{"compound": "SrF₂(110) (Fm-3m)/ZnGa₂O₄(110) (Fd-3m) heterostructure", "method": "r2SCAN+rVV10 with HSE06 band edges", "valence offset (film less substrate) [eV]": -1.64, "conduction offset (film less substrate) [eV]": 3.01}
{"compound": "SrTiO₃(110) (Pm-3m)/La₂TiO₅(100) (Pnma) heterostructure, fit 3", "method": "r2SCAN+rVV10 with HSE06 band edges", "valence offset (film less substrate) [eV]": 0.266, "conduction offset (film less substrate) [eV]": -1.49}
{"compound": "BaF₂(110) (Fm-3m)/ZrO₂(100) (P4₂/nmc) heterostructure, fit 2", "method": "r2SCAN+rVV10 with HSE06 band edges", "valence offset (film less substrate) [eV]": -2.21, "conduction offset (film less substrate) [eV]": 0.934}
{"compound": "Pnma NaMgF3(001) on P21/m PbTi3O7(100)", "method": "r2SCAN+rVV10 with HSE06 band edges", "valence offset (film less substrate) [eV]": -4.23, "conduction offset (film less substrate) [eV]": 2.09}